{"formula": "glassy InGaZnO4", "case": "O atom (bonded to 2 In, 1 Ga and 1 Zn; 3.47 Å from the defect) at interstitial H (charge +1; as a hydroxyl; nearest metals Ga at 2.3 Å, In at 2.7 Å, In at 2.8 Å, Ga at 2.8 Å and In at 3.0 Å)", "xc": "HSE06 on r2SCAN geometries", "remark": "such values missed their lab check; a learned potential made the glass", "¹⁷O QCC (C_Q) [MHz]": -2.02}